Within r2SCAN meta-GGA, an O atom (bonded to 2 Ga and 1 Zn; 2.91 Å from the defect) at an O vacancy holding one H (charge -1; as H on metal; the missing O was bonded to 1 Ga and 3 Zn; nearest metals Zn at 1.7 Å, Zn at 1.8 Å, Zn at 2.3 Å, Ga at 2.8 Å and In at 3.5 Å) in a-In–Ga–Zn–O with cation ratio In:Ga:Zn = 1:2:1 (remark: not checked against measurements; a learned potential made the glass; metals trap two of the electrons, and in HSE06 such forms are almost never as stable as charge +1; without the cell's charged background, about 0.2 eV higher per unit of positive charge; with the core hole its sign may differ) is found to have an initial-state O 1s binding energy relative to the average for oxygen in the defect-free film of -0.11 eV and an O 1s binding energy shift in the initial-state approximation, relative to the same atom without the defect of -0.10 eV.

Within rev-vdW-DF2, RhI3 adsorbed on the Rh(111) surface is found to have a shortest Rh-Rh bond length at the adsorbate/surface interface of 2.64 Å, a d(I_ads–Rh_surf), shortest of 2.65 Å and a maximum Rh–I bond distance in the adsorbate of 2.69 Å.

Within r2SCAN on r2SCAN+rVV10 geometries, a surface O atom (bonded to H and 5 Mg; donating an H bond to S; 0.1 Å above the adsorbate-free surface's top heavy atom) beside reacted H2S (split into SH (on Mg) and H (on O)) on MgO(100) (clean surface) (θ = 0.71 nm⁻²) (remark: other products may be lower) is found to have an atoms-in-molecules (AIM) charge on O in the ground state of -1.58 e and a final-state partial charge on O from Bader analysis, including the charge of the core hole of -0.94 e.

The band of the antisymmetric C-H stretch of CH3 bonded to Si (2 modes per cell) at the reacting site after the step SiH3CH3(g) → SiH2CH3* + H* (at two bonded surface atoms (bare Ge and bare Ge)) on otherwise H-covered Ge(110) (1.4 nm² cell) was studied in r2SCAN+rVV10 (remark: the product may have lower forms), where its intensity-weighted band center in the harmonic approximation equals 3102 cm^-1, its anharmonic frequency (Morse estimate) equals 2974 cm^-1 and its ω_harm (D in place of H) equals 2295 cm^-1.

the splitting of SiClOH* into OH* and SiCl* on the Mo5Si3(110) surface with silicon as the outermost layer was studied in harmonic transition-state theory on optB88-vdW//rev-vdW-DF2 (remark: the same calculation in rev-vdW-DF2 missed its lab check on barriers), where its log10(k_f/s⁻¹) at 200 °C equals 2.8, its log10(k_f/s⁻¹) at 300 °C equals 4.5, its log10(k_f/s⁻¹) at 400 °C equals 5.7 and its log10 of the reverse rate constant in s⁻¹ at 300 °C, per site at unit coverages equals 7.0.

AlH(acac) adsorbed on Ni(111) (acac: acetylacetonate) was studied in rev-vdW-DF2, where its Bader net charge Q_ads equals 0.81 e, its ΔΦ_ads at an area of 0.85 nm² per adsorbate equals -1.49 eV and its wavenumber of the stiffest harmonic adsorbate mode equals 3119 cm^-1.

O vacancy in the vicinity of the a-InGaZnO4/a-SiO2 interface (2.2 Å into the amorphous InGaZnO4 from interface 1, total charge +1, reaction: H in the O vacancy → the vacancy + H on a nearby anion) was studied in r2SCAN meta-GGA (remark: one path at one site in one model; may include a change elsewhere in the stack; the products have a lower arrangement; only H's modes are counted; not checked against measurements), where its ΔZPE of the forward barrier for H equals -0.061 eV, its ZPE correction to the forward barrier (D) equals -0.043 eV, its zero-point vibrational energy correction to the reverse activation barrier, ordinary hydrogen (¹H) equals -0.189 eV, its zero-point energy correction to the reverse barrier for deuterium equals -0.133 eV, its ΔE_ZPE (reaction, H) equals 0.128 eV and its ΔE_ZPE (reaction, D) equals 0.090 eV.

A Ga atom (bonded to 4 O at 1.79 to 1.92 Å) in amorphous In-Ga-Zn oxide (In:Ga:Zn = 4:1:1) (defect-free, quenched sample 2) was studied in LAK on r2SCAN geometries (remark: such values missed their lab check; a learned potential made the glass), where its ⁷¹Ga quadrupolar coupling constant C_Q equals 18.6 MHz.

an isolated pair of neutral H and Ne atoms (lowest electronic state found, relative to the separate atoms) was studied in scalar-relativistic MP2 (remark: not checked against measurements), where its V(r = 0.05 Å) equals 2137.6 eV, its V(r = 0.07 Å) equals 1381.4 eV, its V(r = 0.1 Å) equals 843.0 eV, its V(r = 0.125 Å) equals 604.0 eV, its V(r = 0.15 Å) equals 450.4 eV and its V(r = 0.2 Å) equals 268.1 eV.

Within DFT (PBEsol), the band of the antisymmetric Si-H stretch of SiH2 bonded to two Ge (one mode per cell) at the reacting site after the step SiH2(g) → SiH2* (at the two atoms of one dimer (bare Ge and bare Ge)) on silicon (001) (clean, 2x1 reconstruction) (supercell cross-section 2.4 nm²) (remark: the product may have lower forms) is found to have a harmonic frequency ω of 2159 cm^-1.

the gas-phase dissociative electron attachment e⁻ + Fe(CO)4(SMe2) → Fe(CO)4⁻ + Me2S was studied in r2SCAN-D4//ωB97X-D3(BJ) (remark: not checked against measurements; the double hybrid and the other functionals disagree), where its reaction threshold energy from thermochemistry at 0 K equals -1.15 eV.

the gas-phase dissociative electron attachment e⁻ + NbF2 → NbF + F⁻ was studied in ωB97M-V//ωB97X-D3(BJ) (remark: not checked against measurements), where its reaction threshold energy from thermochemistry at 0 K equals 3.25 eV.

Within ωB97X-D3(BJ), gaseous Ru(allyl)Br(CO)3⁻ (doublet, rearranged, anion of: (allyl)bromotricarbonylruthenium) is found to have a minimum interatomic separation between Ru and C of 1.865 Å and a distance between Ru and Br of 2.579 Å.

SnO2:Mo (P42/mnm, 4.17% of the Sn sublattice, [Mo] = 1.1×10²¹ cm⁻³) (non-SOC calculation, ordered array of neutral impurities, host at its undoped r2SCAN lattice constants) was studied in r2SCAN meta-GGA (remark: not checked against measurements; one dopant per cell can't show mixed charge states; dopant states pin the Fermi level, so the carrier count is an estimate), where its n/N_D equals 0.07.

polar orthorhombic (Pca21) HfO2 with Gd on 6.25% of the cation sites, Si on 3.12% of the cation sites and compensating vacancies on 1.56% of the O sites (stress-free, one quasi-random Hf29Gd2SiO63 cell, uniform polarization reversal with oxygen crossing the cation planes, through Pbcm) was studied in HSE06 on r2SCAN+rVV10 geometries (remark: 4f levels left out), where its calculated band gap (at the transition state) equals 5.31 eV.

Within HSE06 ΔSCF on r2SCAN+rVV10 geometries, a C atom (bonded to 2 H and 2 C; C-C 1.52 to 1.53 Å) of intact adsorbed BuPO3H2 on monoclinic HfO2(-111) hydroxylated to 2.3 bridged and 2.3 terminal OH groups/nm² (θ = 0.76 nm⁻²) (remark: not checked against measurements; at best metastable, as a reacted form is lower) is found to have a core-level C 1s binding-energy shift (relative to C bonded to 2 H and 2 C in gaseous BuPO3H2, 1.52 and 1.52 Å from its heavy neighbours) of -1.08 eV.